1. CeP2Se6 (P42/m): r2SCAN+rVV10 mean electron effective mass 32.00 electron masses
2. C13H11NS2 (P-1): r2SCAN+rVV10 mean electron effective mass 5.40 electron masses
3. Cs2AgYbCl6 (Fm-3m): r2SCAN+rVV10 mean electron effective mass 6.90 electron masses
4. Al3Te3I (Pnma): r2SCAN+rVV10 mean electron effective mass 0.39 electron masses